Computed values

1. zinc-blende boron monophosphide, platinum interstitial (Pt_i): HSE06 (remark: a lower state may be missing; spin-orbit coupling matters here, and is left out; less sure for a partly filled d or f shell; this method missed its lab check) E(1+/0) - E_VBM 0.38 eV, E_CBM - E(1+/0) 1.58 eV
2. Pt at the coincidence heterointerface of Cu(111) on Si-terminated 3C-SiC(111), one solute atom per 0.72 nm², matched at 13:9 surface cells, rotated by 13.9°, SiC strained by -1.4% and -1.4%: r2SCAN (remark: this method missed its lab check; an idealized interface, with no sites tried inside the SiC; the conductor would break within itself first; includes a transfer of charge that parted faces wouldn't have) change in ideal work of separation per segregant atom, Rice-Wang thermodynamic model, segregant on the SiC fracture surface (negative if embrittling) -0.14 eV, solute-induced change in the work of separation per unit area, with the solute left on the SiC fracture surface -0.03 J/m2
3. gas-phase dissociative ionization e⁻ + Pt(CO)2(NCMe) → Pt(CO)2⁺ + MeCN + 2 e⁻, NCMe: acetonitrile: CCSD(T)//ωB97X-D3(BJ) (remark: not checked against measurements) thermochemical threshold Eth(0 K) 9.41 eV
4. decomposition of surface-bound CH3CH2I to surface-bound CH2CH2I and H on Mo(110) with 5.3 coadsorbed Br atoms per nm², 1.12 nm² cell: harmonic transition-state theory on RPBE//rev-vdW-DF2 (remark: the layer rearranges into a higher form than its reference, and a lower one may exist; an adsorbed state may be short-lived; the saddle is mainly another motion than the bond's breaking; further bonds break past the saddle) log10 of the reverse rate constant in s⁻¹ at 300 °C, per site at unit coverages 13.1
5. loss of one H atom from adsorbed NH3 to the Ir(100) surface, leaving NH2* and H*: r2SCAN+rVV10//rev-vdW-DF2 (remark: the same calculation in rev-vdW-DF2 missed its lab check) forward activation barrier from the adsorbed reactant 1.04 eV, Ea,app (from the gas-phase reactant) -0.51 eV
6. V_N+O near the SiO2-on-Si3N4 interface, 1.8 Å into the amorphous Si3N4 from interface 1: HISS (remark: one site in one model; a metastable level in HSE06; the same calculation in HSE06 missed its lab check) Et − Ev (+1/0), a-Si3N4 3.14 eV, Et − Ev (0/-1), a-Si3N4 3.01 eV
7. monoclinic ZrO2 (space group P21/c), La on Zr's site next to a vacancy of O, charge +2, spin 1/2, on the O site with 3 Zr at a mean 2.09 Å, about C1 symmetry, nucleus: Zr with 6 O at 1.98 to 2.15 Å, 2.15 Å from the atom with the most spin: HSE06 (remark: the isotropic part is numerically unsure by about 3 MHz; the isotropic part lacks core polarization) ⁹¹Zr isotropic hyperfine coupling constant 12.6 MHz
8. In2O3 in the Ia-3 structure with 1.04% substitution of O by I (4.8×10²⁰ cm⁻³), periodic array of neutral dopants, at the undoped r2SCAN lattice, no spin-orbit coupling: LAK on r2SCAN geometries (remark: the same calculation in HSE06 missed its lab check) Fermi level relative to the valence band maximum 2.760 eV, blue shift of the absorption edge 0.851 eV, electron effective mass from the plasma frequency 0.336 mₑ, ħω_p 1.40 eV
9. bare Ni(111), Cl atom (in ClMoO2; bonded to Mo) of the adsorbed product of the step MoO2Cl2 → MoO2Cl* + Cl*, coverage 1.20 per nm²: PBEsol ΔSCF on r2SCAN+rVV10 geometries (remark: its lab check passed, but had no case like this; the product may have lower forms) Cl 2p3/2 binding energy (referenced to the Fermi level, calibrated to one measured line) 198.44 eV
10. polar orthorhombic (Pca21) Hf0.5Zr0.5O2 with Al on 6.25% of the cation sites and compensating vacancies on 1.56% of the O sites, (001) film at +1% biaxial strain, one quasi-random Hf15Zr15Al2O63 cell, uniform polarization reversal through the tetragonal structure: HSE06 on r2SCAN+rVV10 geometries (remark: the tetragonal structure is distorted) calculated bandgap energy (at the transition state) 5.13 eV
11. a shorted capacitor of polar (Pca21) HfO2 (001) between Ti-ended TiN(111) electrodes, 8 cation planes thick, rock-salt TiN strained to fit the film, abrupt single-domain model, polarization counted from cubic fluorite, with 1/2 O added and 1/2 H added for each outermost cation at its top interface, polarized toward the top interface: LDA on r2SCAN+rVV10 geometries (remark: not checked against measurements; includes any change in the interface's reconstruction) energy of OH addition to the stoichiometric interface with respect to O2 and H2 at 0 K, uncorrected -6.91 eV per OH added
12. Ge-doped polar orthorhombic Hf0.75Zr0.25O2 (Pca2₁) with Ge on 6.25% of cation sites, stress-free, one quasi-random Hf23Zr7Ge2O64 cell: r2SCAN+rVV10 mean Ge charge state from Bader partitioning, positive for electron loss 2.52 e, mean Hf charge state from Bader partitioning, positive for electron loss 2.73 e, mean Zr charge state from Bader partitioning, positive for electron loss 2.69 e, mean O charge state from Bader partitioning, positive for electron loss -1.35 e
13. α-aluminum(III) oxide, lanthanum substituting for aluminum (La_Al), in its lowest form at each charge: DD-r2SCAN (remark: the supercell may bias an open shell's anisotropy; not checked against measurements) lowest principal elastic dipole moment at charge +2 and EF = Ev (positive sign: defect expands the lattice) 28.8 eV, elastic dipole tensor, middle principal component, q = +2, EF at VBM, positive if the defect expands the lattice 35.1 eV, maximum eigenvalue of the elastic dipole tensor Pij for q = +2 and EF = E_VBM (positive = expansive) 42.6 eV
14. O loss from adsorbed N2O to give N2* and O* on Rh(111) after preadsorption of 1.9 C5H5 per nm², 1.57 nm² cell: rev-vdW-DF2 (remark: not checked against measurements) reaction energy with each species adsorbed separately -2.37 eV
15. MoF6 adsorbate on a bare hexagonal La2O3(0001) slab, coverage 0.83 per nm², reacted: split into MoOF5 (with O from the surface, on La) and F (on La), 1 Mo-F bond opened: rev-vdW-DF2//r2SCAN+rVV10 (remark: not checked against measurements; other products may be lower) reactive adsorption energy from the gas (negative if exothermic) -3.51 eV
16. ordered Hf0.5Zr0.5O2 (space group #7), hydrogen interstitial neighboring yttrium substituting for hafnium (H_i–Y_Hf), an ordered alloy, in its lowest form at each charge: HSE06 (remark: the supercell may bias an open shell's anisotropy; not checked against measurements) lowest principal elastic dipole moment at charge +1 and EF = Ev (positive sign: defect expands the lattice) 8.4 eV, elastic dipole tensor, middle principal component, q = +1, EF at VBM, positive if the defect expands the lattice 14.0 eV, maximum eigenvalue of the elastic dipole tensor Pij for q = +1 and EF = E_VBM (positive = expansive) 14.9 eV
17. bimolecular metathesis of gaseous Si(CH3)3(N(CH3)2) and SiCl(CH3)3 to gaseous SiCl(CH3)2(N(CH3)2) and Si(CH3)4: PW6B95-D3(BJ)//ωB97X-D3(BJ) (remark: not checked against measurements) H(TS) − ΣH(isolated starting reactants) at 298 K for step 1 of 2 on the singlet path 211.2 kJ mol⁻¹
18. CdTe (F-43m) with Na replacing 6.25% of the Cd atoms (9.0×10²⁰ cm⁻³), periodic array of neutral dopants, at the undoped r2SCAN+rVV10 lattice, no spin-orbit coupling: TASK on r2SCAN geometries (remark: not checked against measurements) EV(doped) − EV(undoped) with the host cores aligned 0.064 eV, spectral weight retained by the valence band edge 97 %, percentage contribution of sodium to the valence band maximum (VBM) 0.1 %, EC(doped) − EC(undoped) with the host cores aligned 0.211 eV, Bloch spectral weight of the CB edge 92 %, projection of the CBM state onto Na 0.1 %
19. gaseous ZnEt(OH), name: ethyl(hydroxo)zinc: G0W0@ωB97X-D3(BJ)//ωB97X-D3(BJ) (remark: not checked against measurements) negative of the energy of occupied level 8 relative to vacuum, counted from the highest, degenerate levels grouped 15.3 eV, negative of the energy of occupied level 9 relative to vacuum, counted from the highest, degenerate levels grouped 17.1 eV, negative of the energy of occupied level 10 relative to vacuum, counted from the highest, degenerate levels grouped 17.5 eV, negative of the energy of occupied level 11 relative to vacuum, counted from the highest, degenerate levels grouped 20.3 eV, negative of the energy of occupied level 12 relative to vacuum, counted from the highest, degenerate levels grouped 24.0 eV, negative of the energy of occupied level 13 relative to vacuum, counted from the highest, degenerate levels grouped 29.5 eV
20. elemental silicon-I, nickel interstitial neighboring a substitutional boron impurity (Ni_i–B_Si), charge 0, spin 1/2, about Cs symmetry, nucleus: Ni with 1 B at 2.10 Å and 7 Si at 2.44 to 2.77 Å, part of the defect and with the most spin: HSE06 (remark: transition-metal guests' couplings missed their lab check; much of the isotropic part may be the PAW potential's error; the orbital term is left out, and may be large) principal component of A(⁶¹Ni) with the smallest absolute value -103 MHz, principal component of A(⁶¹Ni) with the second-largest absolute value 113 MHz, largest-magnitude principal value of the ⁶¹Ni hyperfine tensor 131 MHz, core-polarization contribution to the ⁶¹Ni isotropic hyperfine coupling constant 76.2 MHz
21. Pb_Ga point defect in suspended monolayer GaSe: HSE06 (remark: such sites, shapes and spins missed their lab check) net spin polarization N_↑ − N_↓ in the +1 charge state 0.0 Bohr magnetons, distance from Pb to the nearest Se atom, charge state q = +1 2.70 Å, Bader partial charge on the Pb atom, cell charge +1 0.69 e, net spin polarization N_↑ − N_↓ in the 0 charge state 1 Bohr magnetons, distance from Pb to the nearest Se atom, charge state q = 0 2.77 Å, Bader partial charge on the Pb atom, cell charge 0 0.69 e
22. hexagonal gallium mononitride, phosphorus substituting for nitrogen neighboring magnesium substituting for gallium (P_N–Mg_Ga), charge 0, spin 1/2, about C3v symmetry, nucleus: Ga with 4 N at 1.94 to 1.95 Å, 4.6 Å from the atom with the most spin, mean of 6 alike: r2SCAN on HSE06 geometries ⁶⁹Ga quadrupolar coupling constant CQ 2.57 MHz, Voronoi spin population of the atom 0.001 electrons
23. Si vacancy near the SiO2/4H-SiC(1-100) interface, 3.8 Å into the 4H-SiC from interface 2, at a site bonded to 4 C: TASK (remark: one site in one model; shallow levels aren't counted; the defect moves or rebonds away from this site) equilibrium charge state for EF = E_VBM of 4H-SiC 2 e, lowest-formation-energy charge state at the 4H-SiC conduction band minimum -3 e
24. gaseous CoCp(CO)(thf), name: carbonyl(cyclopentadienyl)(tetrahydrofuran)cobalt: B2GP-PLYP-D3(BJ)//ωB97X-D3(BJ) (remark: not checked against measurements; a ground state's spin is unsure; spin-contaminated) vertical ionization energy 6.20 eV, adiabatic ionisation potential (AIP) 5.52 eV, AEA (anion consists of loosely bound fragments) 0.85 eV